Computed values

Calculations on T-YNbO4 (uniaxial strain ε = +0.75% along [001]) with r²SCAN yield a lattice constant a of 5.191 Å, a lattice constant c of 11.06 Å, a density of 5.476 g/cm³, a mean distance to the nearest neighbour of 1.950 Å, a shortest distance from O to its first shell of neighbours of 1.873 Å and a longest distance from O to its first shell of neighbours of 1.873 Å. Experimentally, unstrained YNbO4 (fergusonite, tetragonal, I41/a) has a density of 5.7 g/cm³ (natural mineral). Experimentally, unstrained YNbO4 (scheelite, I41/a) has a = 5.16, c = 10.91 Å.
Calculations on MgBi4O8 (space group #2) ((001) in-plane biaxial strain of +1%) with HSE yield a lattice constant a of 6.335 Å, a lattice constant b of 6.310 Å, a lattice constant c of 6.461 Å, a density of 8.163 g/cm³, a mean distance to the nearest neighbour of 2.142 Å and a shortest distance from O to its first shell of neighbours of 2.081 Å.
Calculations on Si5C2Ge2Sn (space group #160) with r²SCAN yield a lattice constant a of 3.631 Å, a lattice constant c of 46.09 Å, a density of 4.055 g/cm³ and a mean distance to the nearest neighbour of 2.126 Å.
Calculations on K2NaTa3O9 (space group #164) with r²SCAN yield a lattice constant a of 5.623 Å, a lattice constant c of 6.882 Å, a density of 6.944 g/cm³ and a mean distance to the nearest neighbour of 2.150 Å.
Calculations on Cd2SSe (space group #141) with r²SCAN yield a lattice constant a of 5.576 Å, a lattice constant c of 11.13 Å, a density of 6.447 g/cm³, a mean distance to the nearest neighbour of 2.724 Å and a mean distance from Se to its 6 nearest neighbours of 2.814 Å.
With r²SCAN, we obtain for HfZr3O (space group Pm-3m) a lattice constant a of 4.534 Å, a density of 8.339 g/cm³ and a mean distance to the nearest neighbour of 2.455 Å.
Calculations on RbNaMgO2 (space group C2/c) with r²SCAN yield a lattice constant a of 6.738 Å, a lattice constant b of 10.09 Å, a lattice constant c of 5.498 Å, a density of 3.460 g/cm³, a mean distance to the nearest neighbour of 2.235 Å and a β of the conventional cell of 122.2 °.
Calculations on Ba2Ga2TaNbO10 (space group P-1) (+2.4% biaxial strain in the (001) plane) with r²SCAN yield a lattice constant a of 5.967 Å, a lattice constant b of 6.076 Å, a lattice constant c of 7.529 Å, a density of 5.967 g/cm³, a mean distance to the nearest neighbour of 1.988 Å and a shortest distance from Nb to its first shell of neighbours of 1.957 Å.
With r²SCAN, we obtain for h-MgO ((11-20) in-plane biaxial strain of +0.75%) a lattice constant a of 3.492 Å, a lattice constant c of 4.206 Å, a density of 3.038 g/cm³, a mean distance to the nearest neighbour of 2.008 Å, a shortest distance from O to its first shell of neighbours of 2.008 Å and a longest distance from O to its first shell of neighbours of 2.103 Å. As measured, unstrained MgO (magnesia, Fm-3m) has a density of 3.58 g/cm³.
With rVV10, we obtain for HfW2O8 (space group #12) (remark: doubtful) a lattice constant a of 10.35 Å, a lattice constant b of 5.925 Å and a lattice constant c of 5.753 Å.
Calculations on LaRhP (space group #109) with r²SCAN yield a lattice constant a of 4.144 Å, a lattice constant c of 14.36 Å, a density of 7.346 g/cm³, a mean distance to the nearest neighbour of 2.633 Å, a shortest distance from P to its first shell of neighbours of 2.390 Å and a longest distance from P to its first shell of neighbours of 2.399 Å. Measurements on it find a = 4.185 Å.
With r²SCAN, we obtain for In5NP4 (space group #160) (uniaxial strain ε = +3% along [0001]) a lattice constant a of 4.027 Å, a lattice constant c of 51.26 Å, a density of 4.928 g/cm³, a mean distance to the nearest neighbour of 2.447 Å, a shortest distance from In to its first shell of neighbours of 2.191 Å and a longest distance from In to its first shell of neighbours of 2.601 Å.